Simulation summary

When CuAl<sub>2</sub> (θ phase) (211) twin boundary with Ta on Al sites (one segregated atom for every 0.74 nm² of boundary) is calculated with r2SCAN (remark: not checked against measurements), the segregation energy at the most stable site, relative to a substitutional site in bulk CuAl<sub>2</sub> (negative = favorable segregation) is -0.65 eV.

When Sn substituting for Al at the coincidence interface of Al-terminated θ-CuAl2(001) with two sheets of graphene (one solute atom per 1.08 nm², matched at 3:20 surface cells, rotated by 15°, graphene strained by 3.5% and -0.4%) is calculated with rev-vdW-DF2 (remark: not checked against measurements; an idealized interface, with no sites tried inside the graphene), the segregation energy at the most stable site, relative to a substitutional site in bulk CuAl<sub>2</sub> (negative = favorable segregation) is -0.61 eV.

We ran r2SCAN on substitutional P on the Cu site at the coincidence-site interface of Al-terminated θ-CuAl<sub>2</sub>(001) and Ta-terminated WC-structured TaN(0001) (solute at an Cu site, 3.1 Å from the interface plane, 1.08 nm² of interface per solute atom, matching 3:15 surface unit cells, rotated 15°, TaN at 0.1% and -3.7% strain) (remark: not checked against measurements; an idealized interface, with no sites tried inside the TaN) and found that its solute binding energy relative to a substitutional site in bulk CuAl<sub>2</sub>, negative if bound is -0.40 eV.

When Co substituting for Cu at the coincidence interface of Al-terminated θ-CuAl2(001) with Ti(0001) (area per solute 1.08 nm², surface cell ratio 3:15, relative rotation 15°, residual Ti strain 0.1% / -3.6%) is calculated with RPBE (remark: not checked against measurements; an idealized interface, with no sites tried inside the Ti; the partner has distorted; the interface was relaxed in a higher electronic state), the segregation energy at the most stable site, relative to a substitutional site in bulk CuAl<sub>2</sub> (negative = favorable segregation) is -0.01 eV.